MoSi2 (space group I4/mmm), cleavage through a sheet of Zr on Mo sites in the (001) plane, C11b structure, 2.44 Zr per nm² or 1 per 4 primitive cells of the plane, neutral cell, cut between atomic planes 1.33 Å apart, with Si outermost on both sides / r2SCAN meta-GGA / traction (at a rigid opening of 2.2 Å): 4.85 GPa
Ir (space group Fm-3m), cleavage along a (111) plane doped with Se at Ir sites, 3.91 Se atoms/nm² (1 per 4 primitive surface cells), charge-neutral supercell, cleaved between atomic layers 2.22 Å apart / r2SCAN meta-GGA / traction (at a rigid opening of 0.25 Å): 27.7 GPa / traction (at a rigid opening of 0.45 Å): 31.9 GPa / traction (at a rigid opening of 0.65 Å): 29.4 GPa / traction (at a rigid opening of 0.9 Å): 23.3 GPa / traction (at a rigid opening of 1.4 Å): 12.2 GPa / traction (at a rigid opening of 2.2 Å): 3.75 GPa